Formula & Space group & System & Method & Remark & Result \\
\hline
short-circuited Pt/PbTiO3/Pt heterostructure (tetragonal P4mm film, all layers (001)-oriented) & - & film: 17 cation layers, termination: TiO2, biaxial strain: -1%, electrodes: Pt (fcc) strained to the film, model: abrupt single-domain & LDA on r2SCAN+rVV10 geometries & not checked against measurements & out-of-plane electric field in the film (negative if it opposes the polarization) -0.1 MV/cm \\
hydroxyl-covered α-Al2O3(1-102) bearing 4.1 bridging and 4.1 terminal OH per nm² & - & adsorbed product of the step O-H* + HfCl4 → O-HfCl3* + HCl, at a coverage of 0.82/nm² & r2SCAN on r2SCAN+rVV10 geometries & the product may have lower forms & shift of the vacuum level by the adsorbate (relative to the adsorbate-free surface) 0.60 eV \\
H–Ge(100)(2×1) with one Ge–H bond per dimer atom & - & gain peak (mostly the umbrella of CH3 bonded to N; the higher in wavenumber of 2 such) in the infrared difference spectrum (after less before, reacting groups only, field normal to the surface, 20 cm-1 line width) of the step Ge-H* + SiMe3(NMe2) → Ge-NMe2* + SiHMe3, slab model with a cell area of 1.3 nm² & r2SCAN+rVV10 & not checked against measurements; this method's intensities are noisy on Si and Ge, and weak ones by twofold or more; the product may have lower forms & infrared intensity gained (per cell, as that of one line of the same height) 3.6 km/mol \\
hydrogen-occupied oxygen vacancy (one H) in a-In-Ga-Zn-O, metal atomic ratio In:Ga:Zn = 10:1:1 & - & charge +1, with H bonded to Ga at 1.79 Å, Zn at 2.03 Å, In at 2.20 Å, and 2.51 Å from the nearest O & r²SCAN & a learned potential made the glass; this method's wavenumbers just missed their lab check & highest harmonic wavenumber of H 1176 cm-1; Bader charge of H -0.50 e \\
polar orthorhombic (Pca21) ZrO2 with Al on 6.25% of the cation sites, Ga on 6.25% of the cation sites and compensating vacancies on 3.12% of the O sites & - & stress-free, one quasi-random Zr28Al2Ga2O62 cell, single domain, axis 1 the long one and 3 along the polarization as counted from fluorite & HSE & not checked against measurements; the polar phase is strongly distorted & elastic constant C11 270 GPa; elastic constant C22 368 GPa; elastic constant C33 365 GPa; elastic constant C23 126 GPa; elastic constant C13 77 GPa; elastic constant C12 108 GPa \\
amorphous Ta2O5 with 4.7 OH per nm² plus the O-MoF5* groups left by O-H* + MoF6 → O-MoF5* + HF & - & reaction MoF5* + H2 → MoHF4* + HF, 1.27 nm² periodic slab model & r2SCAN+rVV10 & one patch of a glass that a learned potential made; the precursor's own reaction is doubtful; the slab has a lower form & H-F distance at the transition state (a bond that the reaction forms) 1.14 Å; Mo-H distance at the transition state (a bond that the reaction forms) 1.84 Å; H-H distance at the transition state (a bond that the reaction breaks) 1.00 Å; Mo-F distance at the transition state (a bond that the reaction breaks) 2.43 Å; lower bound on the transition state's imaginary frequency 381 cm-1; zero-point correction to the transition-state energy (relative to the separated reactants) 0.13 eV \\
amorphous In-Zn-O with In:Zn = 1:5 & - & Zn atom (bonded to 4 O; to 5 O without the defect; 2.54 Å from the defect) at an O vacancy (charge +2; the missing O was bonded to 4 Zn; nearest metals Zn at 1.9 Å, Zn at 2.0 Å, Zn at 2.1 Å, Zn at 2.5 Å and Zn at 2.9 Å) & r²SCAN & such values missed their lab check; a learned potential made the glass & quadrupole coupling C_Q of ⁶⁷Zn -18.6 MHz; field-gradient asymmetry η 0.55 \\
bare monoclinic HfO2(-111) & - & reaction AlMe3 → AlMe2* + Me* (dissociative adsorption), 1.31 nm² cell & r2SCAN+rVV10 & - & Al-O distance at the transition state (a bond that the reaction forms) 2.28 Å; C-Hf distance at the transition state (a bond that the reaction forms) 2.39 Å; Al-C distance at the transition state (a bond that the reaction breaks) 2.38 Å \\
beta-Si3N4 & - & Sc(Si), chemical potentials referenced to the elemental phases & HSE & a hybrid suits this metal reservoir poorly; not checked against measurements & formation energy with Fermi level in mid gap -0.06 eV; most stable charge with Fermi level in mid gap -1 e; formation energy with Fermi level at valence band top (charge 0) 2.24 eV; formation energy with Fermi level at valence band top (charge -1) 2.82 eV; formation energy with Fermi level at valence band top (charge -3) 14.27 eV \\
[Sc(H2O)7]³⁺(aq) + NO3⁻(aq) ⇌ [Sc(NO3)(H2O)5]²⁺(aq) + 2 H2O & - & ligand, in any protonation state: nitrate & ωB97M-V/SMD//B3LYP-D4 with no outer waters & this method missed its lab check; the method's mean absolute error on like measurements is 8.1 log units & log10 of the binding constant at 25 °C 6.8; standard Gibbs energy of reaction at 25 °C -39.1 kJ/mol \\
densified a-SiO2 & - & one Ar atom & transition-state theory on r2SCAN+rVV10 & not checked against measurements; the glass is a bond-switching model; uncertain by an order of magnitude or more; a real film may be far more permeable & log10 of the permeability in mol/(m s Pa) (dilute gas, 25 °C, median over 5 cells) -51.9; log10 of the permeability in mol/(m s Pa) (dilute gas, 200 °C, median over 5 cells) -38.0; log10 of the permeability in mol/(m s Pa) (dilute gas, 400 °C, median over 5 cells) -31.0; log10 of the permeability in mol/(m s Pa) (dilute gas, 900 °C, median over 5 cells) -23.8 \\
zinc-blende CdS & F-43m & Cl(i) & DD-RSH-CAM & a lower state may be missing; this method missed its lab check & highest stable charge 1 e; lowest stable charge -1 e \\
nitrogen incorporated in place of oxygen in an amorphous oxide of In, Ga and Zn in the atomic ratio 2:1:2 & - & averaged across sites & HSE & a learned potential made the glass; not checked against measurements, and a related check on crystals missed; the RPA puts such levels lower in energy & transition level below conduction band (+1/-1) 0.64 eV \\
perovskite-phase LaScO3 & - & (110) epilayer, -2% equibiaxial strain, Pnma & r2SCAN+rVV10 & not checked against measurements & effective coordination number of Sc 6; largest displacement of Sc from its ideal site 0.00 Å; largest displacement of O from its ideal site 0.58 Å \\
normal Si–Si bond in the vicinity of the Si0.75Ge0.25(001)/SiO2 interface (Si0.75Ge0.25 at the in-plane lattice constant of Si) & - & 1.6 Å into the Si0.75Ge0.25 from interface 1, total charge 0, reaction: Si-Si + NH3 → Si-NH2 + H-Si & HSE & one path at one site in one model; the bonds that change differ from those named; not checked against measurements & reverse barrier 1.69 eV \\
w-AlN & - & Zr(Al), ground-state structure at each charge state q & HSE & not checked against measurements & transition level above valence band (+1/0) 4.58 eV; pressure coefficient of the transition level's height above the valence band (+1/0) 7 meV/GPa; pressure coefficient of the transition level's depth below the conduction band (+1/0) 37 meV/GPa \\